DFT results

Within r²SCAN+rVV10, the (111) face of ZrTe2Br5 (C2/m) is found to have a surface energy of 0.2 J/m2.

The (011) face of KNaGa2BiSb7 (Pmn2_1) was studied in r²SCAN+rVV10 (remark: may be polar), where its surface energy equals 0.6 J/m2.

Within r2SCAN, the (111) surface of NbReTe (F-43m) (remark: may be polar) is found to have a surface energy of 1.6 J/m2.

The (21-30) face of beta-Si3N4 was studied in r2SCAN, where its surface energy equals 2.4 J/m2. When Si3N4 (phase not stated) is measured, the mean surface energy is 1.8 J/m² (clean powder surface).

The (211) surface of Sc3AlO (Pm-3m) was studied in r2SCAN, where its surface energy equals 1.6 J/m2.

Within r2SCAN, the (111) surface of K2NaFeF6 (Fm-3m) is found to have a surface energy of 0.5 J/m2.

The (112) face of BaAg4Al4 (I422) was studied in r2SCAN, where its surface energy equals 0.9 J/m2.

The (100) face of CaY2O4 (Fd-3m) was studied in r2SCAN (remark: may be polar), where its surface energy equals 1.6 J/m2.

Within r2SCAN, the (10-1) face of Sr2LuTaS6 (P2_1/c) is found to have a surface energy of 0.5 J/m2.

Within r2SCAN, the (210) face of LiAuGa2 (Fm-3m) (remark: perhaps lowered by a distortion) is found to have a surface energy of 0.5 J/m2.

Within r2SCAN, the (310) face of Sr4TiTa3O12 (Cmmm) is found to have a surface energy of 1.4 J/m2.

The (110) face of W2Mo5Tc4RuAl2 (P4/mmm) was studied in PBEsol, where its surface energy equals 2.9 J/m2.

Within r²SCAN+rVV10, the (001) face of Th2Sn5N2 (I4/mmm) is found to have a surface energy of 0.3 J/m2.

The (230) face of LiGaGe2N4 (Pc) was studied in r2SCAN (remark: may be polar), where its surface energy equals 2.0 J/m2.

Within r2SCAN, the (10-13) face of Cs2GeH3 (P3m1) is found to have a surface energy of 0.1 J/m2.

Within r²SCAN+rVV10, the (110) face of NaIn2S3 (Immm) is found to have a surface energy of 0.4 J/m2.

Within r2SCAN, the (110) face of monoclinic HfMo2O8 (C2/c) is found to have a surface energy of 0.6 J/m2.

The (20-23) surface of NF3 (P63) was studied in r²SCAN+rVV10, where its surface energy equals 0.1 J/m2.

Within r2SCAN, the (001) face of Zr2CuGa3 (Cm) is found to have a surface energy of 1.6 J/m2.

The (312) face of SrLa2O4 (I-42d) was studied in r2SCAN (remark: perhaps lowered by a distortion), where its surface energy equals 1.0 J/m2.

Within r²SCAN+rVV10, the (100) face of Ag2SiS3 (Imm2) is found to have a surface energy of 0.4 J/m2.

Within r2SCAN, the (11-23) face of rhombohedral Ni3C (treated as non-magnetic) is found to have a surface energy of 2.1 J/m2.

Within PBEsol, the (21-30) surface of BaBe5 (P6/mmm) is found to have a surface energy of 0.4 J/m2.

Within r2SCAN, the (010) face of GdBiFe2O6 (Pm) (remark: may be polar) is found to have a surface energy of 0.8 J/m2.